Simulation summary

* GaAs(100)-(2×2), ending in As-S pairs, recoil ejection of AsS from the surface, kick along the outward normal to the group AsS as a whole with ligands that it shared with its neighbours, which has 2 As-Ga and 2 S-Ga bonds to the surface and whose As is outermost, 1.28 nm² cell at 0 K, one trajectory after a recoil of 7.787 eV: r2SCAN molecular dynamics restoring force on the AsS group at t = 15.08 fs 3.87 eV/Å, restoring force on the AsS group at t = 31.75 fs 4.44 eV/Å, restoring force on the AsS group at t = 52.81 fs 2.91 eV/Å, restoring force on the AsS group at t = 78.18 fs 1.17 eV/Å, restoring force on the AsS group at t = 112.15 fs 0.75 eV/Å, restoring force on the AsS group at t = 150.37 fs 0.25 eV/Å